Simulation summary

Calculations on a Zn atom (bonded to 4 O; 2.85 Å from the defect) at an O vacancy holding one H (charge +1; as H on metal; the missing O was bonded to 2 Ga and 1 Zn; nearest metals Ga at 1.8 Å, Ga at 1.9 Å, Zn at 2.6 Å, Zn at 2.9 Å and Ga at 3.3 Å) in amorphous gallium zinc oxide with an atomic Ga:Zn ratio of 1:1 with HSE06 on r2SCAN geometries (remark: such values missed their lab check; a learned potential made the glass) yield an electric quadrupole interaction constant C_Q(⁶⁷Zn) of 11.0 MHz. With optB86b-vdW on r2SCAN geometries, we obtain for vacancy-mediated migration of cadmium in RhSi [Pnma] (Si sublattice, paired with V_Si, lattice parameters b < a < c) (remark: not checked against measurements; activation energies built on it missed their lab check) a migration barrier E<sub>m</sub> (∥ [010]) of 1.11 eV, an upper bound on the migration barrier for three-dimensional diffusion of 2.25 eV and a highest transition-state energy among the impurity hops, referenced to the ground-state impurity–vacancy complex of 0.46 eV. Calculations on the conversion of adsorbed W(CH₃)Br₄ and adsorbed hydrogen into adsorbed WBr₄ and adsorbed CH₄ on W(110) with harmonic transition-state theory on r2SCAN+rVV10//rev-vdW-DF2 (remark: the same calculation in rev-vdW-DF2 missed its lab check on barriers; the barrier may be far too high, as the path may not begin at the reactant's lowest pose; the path's real top is probably higher; only an estimate, as no saddle converged) yield a log10(k<sub>f</sub>/s⁻¹) at 200 °C, per site at unit coverages of 4.8, a log10(k<sub>f</sub>/s⁻¹) at 300 °C, per site at unit coverages of 6.4, a log10(k<sub>f</sub>/s⁻¹) at 400 °C, per site at unit coverages of 7.4 and a log10 of the reverse rate constant in s⁻¹ at 300 °C, per site at unit coverages of 4.4. Calculations on the band of the C-C stretch of CH bonded to two C and Mo (mixed with the bend of CH bonded to two C and two Mo; C-C stretch of CH bonded to two C and two Mo; the 2nd highest in wavenumber of 3 such; one mode per cell) at the reacting site after the step C5H5* → C5H4* + H* (earlier: Cp is adsorbed alone) on bare Mo(110) surface (1.1 nm² per periodic cell) with r2SCAN+rVV10 (remark: such values missed their lab check in r2SCAN+rVV10; the product may have lower forms) yield a vibrational frequency in the harmonic approximation of 1307 cm^-1.